With transition-state theory on HSE06-D3(BJ)//r2SCAN+rVV10, we obtain for the reaction O-H* + Ru(tmm)(CO)3 → O-Ru(CO)3(tmm·H)* (Ru(tmm)(CO)3 = tricarbonyl(trimethylenemethane)ruthenium) at a full inhibitor layer of 2,2,6,6-tetramethyl-3,5-heptanedione (enol) (bound by Hthd + OH* → C11H19O2* + H2O; 1.4 per nm²), less one molecule per cell, on a-SiO2 with a surface OH coverage of 4.1 per nm² (1.45 nm² cell, gas at 10 Pa) (remark: not checked against measurements; one patch of a glass that a learned potential made; the product can fall back, so it assumes a further step that takes 1 s; the slab has a lower form; with estimated vibrations) a log10 of the net rate per site in s⁻¹, ignoring competing reactions (150 °C) of -5.3, a log10 of the net rate per site in s⁻¹, ignoring competing reactions (250 °C) of -6.9 and a log10 of the net rate per site in s⁻¹, ignoring competing reactions (350 °C) of -8.1.

With transition-state theory on rev-vdW-DF2//r2SCAN+rVV10, we obtain for the reaction HfCp(NMe2)3 → C11H22HfN3* + H* (by C-H scission; HfCp(NMe2)3 = (cyclopentadienyl)tris(dimethylamido)hafnium) at a full inhibitor layer of hexafluoroacetylacetone (enol) (bound by Hhfac → C5HO2F6* + ½ H2; 2.0 per nm²) on clean tungsten (110) surface (1.48 nm² cell, gas at 10 Pa) (remark: not checked against measurements; a product has no bond to the surface, and might desorb; assumes that the H is carried off; with estimated vibrations) a log10 of the net rate per site in s⁻¹, ignoring competing reactions (150 °C) of -2.5, a log10 of the net rate per site in s⁻¹, ignoring competing reactions (250 °C) of -3.4 and a log10 of the net rate per site in s⁻¹, ignoring competing reactions (350 °C) of -4.0.

Calculations on the reaction [C2H3O2]* + HfCp(OMe)3 → OMe* + [C2H3O2]Hf(C5H5)(OMe)2* (HfCp(OMe)3 = (cyclopentadienyl)trimethoxohafnium) at a full inhibitor layer of acetic acid (bound by AcOH → C2H3O2* + ½ H2; 7.6 per nm²), less one molecule per cell, on bare Ru(0001) (1.57 nm² cell, gas at 10 Pa) with transition-state theory on rev-vdW-DF2//r2SCAN+rVV10 (remark: not checked against measurements; from a constrained structure, not a true saddle; the product can fall back, so it assumes a further step that takes 1 s; with estimated vibrations) yield a log10 of the net rate per site in s⁻¹, ignoring competing reactions (150 °C) of -20.8, a log10 of the net rate per site in s⁻¹, ignoring competing reactions (250 °C) of -20.6 and a log10 of the net rate per site in s⁻¹, ignoring competing reactions (350 °C) of -20.4.

With transition-state theory on optB88-vdW//r2SCAN+rVV10, we obtain for the reaction Ru(tmm)(CO)3 → Ru(tmm)(CO)2* + CO (Ru(tmm)(CO)3 = tricarbonyl(trimethylenemethane)ruthenium) at a full inhibitor layer of trimethoxy(propyl)silane (bound by Si(nPr)(OMe)3 + H* → SiC5H13O2* + CH4O; 1.8 per nm²), less one molecule per cell, on TiN(111), with a full layer of O in the places of the next N, and H on one O in three (1.62 nm² cell, gas at 10 Pa) (remark: not checked against measurements; a spectator ligand has slipped on or left its metal; from a constrained structure, not a true saddle; other bonds change too; the top may be a constrained point on the way into the layer; with estimated vibrations) a log10 of the net rate per site in s⁻¹, ignoring competing reactions (150 °C) of -13.8, a log10 of the net rate per site in s⁻¹, ignoring competing reactions (250 °C) of -11.2 and a log10 of the net rate per site in s⁻¹, ignoring competing reactions (350 °C) of -9.5.

With transition-state theory on HSE06-D3(BJ)//r2SCAN+rVV10, we obtain for the reaction [C6H6N]* + HfCl4 → Cl* + [C6H6N]HfCl3 at a full inhibitor layer of aniline (bound by aniline + OH* → C6H6N* + H2O; 4.2 per nm²) on native copper oxide modeled as Cu2O(100) with 5.6 bridging OH nm⁻² (1.43 nm² cell, gas at 10 Pa) (remark: not checked against measurements; from a constrained structure, not a true saddle; in the adsorbed product the ligand only bridges to the surface; with estimated vibrations) a log10 of the net rate per site in s⁻¹, ignoring competing reactions (150 °C) of -12.7, a log10 of the net rate per site in s⁻¹, ignoring competing reactions (250 °C) of -10.3 and a log10 of the net rate per site in s⁻¹, ignoring competing reactions (350 °C) of -8.7.

With transition-state theory on rev-vdW-DF2//r2SCAN+rVV10, we obtain for the reaction PH2(tBu) → C4H10P* + H* (by P-H scission, with the H going to the surface's O; PH2(tBu) = (tert-butyl)phosphine) on a-HfO2 with a surface OH coverage of 6.7 per nm² (1.19 nm² cell, gas at 10 Pa) (remark: this method missed its lab check on sticking probabilities; a by-product's leaving isn't counted; one patch of a glass that a learned potential made; other bonds change too; the product can fall back, so it assumes a further step that takes 1 s) a log10 of the net rate per site in s⁻¹, ignoring competing reactions (150 °C) of -15.0, a log10 of the net rate per site in s⁻¹, ignoring competing reactions (250 °C) of -14.7, a log10 of the net rate per site in s⁻¹, ignoring competing reactions (350 °C) of -14.6 and a log10 of the net rate per site in s⁻¹, ignoring competing reactions (450 °C) of -14.4.

Calculations on the reaction [C4H10N]* + Ru(EtCp)2 → EtCp* + [C4H10N]Ru(EtCp) (Ru(EtCp)2 = bis(ethylcyclopentadienyl)ruthenium) at a full inhibitor layer of butylamine (bound by BuNH2 → C4H10N* + ½ H2; 6.1 per nm²) on clean copper (111) surface (1.48 nm² cell, gas at 10 Pa) with transition-state theory on rev-vdW-DF2//r2SCAN+rVV10 (remark: not checked against measurements; a surface atom is drawn up, over an unknown barrier; an inhibitor lifts off the surface, over an unknown barrier; from a constrained structure, not a true saddle; the final products' energy is unknown; with estimated vibrations) yield a log10 of the net rate per site in s⁻¹, ignoring competing reactions (150 °C) of -62.3, a log10 of the net rate per site in s⁻¹, ignoring competing reactions (250 °C) of -50.5 and a log10 of the net rate per site in s⁻¹, ignoring competing reactions (350 °C) of -42.5.

Calculations on the reaction AlH3(NMe3) → AlH3* + NMe3 (AlH3(NMe3) = trihydrido(trimethylamine)aluminium) on amorphous Si3N4 with 4.3 NH2 and 4.3 NH per nm² (1.16 nm² cell, gas at 10 Pa) with transition-state theory on HSE06-D3(BJ)//r2SCAN+rVV10 (remark: r2SCAN+rVV10 missed its lab check on sticking probabilities; its edge-sharing tetrahedra may be unusually reactive; one patch of a glass that a learned potential made; the saddle may be that of another motion; the slab has a lower form) yield a log10 of the net rate per site in s⁻¹, ignoring competing reactions (150 °C) of 4.4, a log10 of the net rate per site in s⁻¹, ignoring competing reactions (250 °C) of 4.4, a log10 of the net rate per site in s⁻¹, ignoring competing reactions (350 °C) of 4.3 and a log10 of the net rate per site in s⁻¹, ignoring competing reactions (450 °C) of 4.3.

Calculations on the reaction Mo(CO)6 → Mo(CO)5* + CO at a full inhibitor layer of ethanethiol (bound by EtSH + OH* → C2H5S* + H2O; 4.5 per nm²) on a-Al2O3 with a surface OH coverage of 7.2 per nm² (1.11 nm² cell, gas at 10 Pa) with transition-state theory on HSE06-D3(BJ)//r2SCAN+rVV10 (remark: not checked against measurements; from a constrained structure, not a true saddle; one patch of a glass that a learned potential made; the slab has a lower form; with estimated vibrations) yield a log10 of the net rate per site in s⁻¹, ignoring competing reactions (150 °C) of -27.9, a log10 of the net rate per site in s⁻¹, ignoring competing reactions (250 °C) of -22.5 and a log10 of the net rate per site in s⁻¹, ignoring competing reactions (350 °C) of -18.8.

With transition-state theory on r2SCAN+rVV10, we obtain for the reaction Si(nBu)(OH)3 → C4H11O3Si* + H* (by O-H scission; Si(nBu)(OH)3 = butyltrihydroxysilane) on clean molybdenum (110) surface (1.12 nm² cell, gas at 10 Pa) (remark: this method missed its lab check on sticking probabilities; with estimated vibrations) a log10 of the net rate per site in s⁻¹, ignoring competing reactions (150 °C) of 4.3, a log10 of the net rate per site in s⁻¹, ignoring competing reactions (250 °C) of 4.3, a log10 of the net rate per site in s⁻¹, ignoring competing reactions (350 °C) of 4.3 and a log10 of the net rate per site in s⁻¹, ignoring competing reactions (450 °C) of 4.2.

With transition-state theory on ωB97M-V//r2SCAN+rVV10, we obtain for the reaction O-H* + Hf(NO3)4 → O-Hf(NO3)3* + HNO3 on a-TiO2 with a surface OH coverage of 4.1 per nm² (1.46 nm² cell, gas at 10 Pa) (remark: r2SCAN+rVV10 missed its lab check on sticking probabilities; one patch of a glass that a learned potential made) a log10 of the net rate per site in s⁻¹, ignoring competing reactions (150 °C) of -0.4, a log10 of the net rate per site in s⁻¹, ignoring competing reactions (250 °C) of 3.2, a log10 of the net rate per site in s⁻¹, ignoring competing reactions (350 °C) of 3.5 and a log10 of the net rate per site in s⁻¹, ignoring competing reactions (450 °C) of 3.3.